* KBaNbO4 (space group C2/m): r²SCAN volume 18.4 Å³ per atom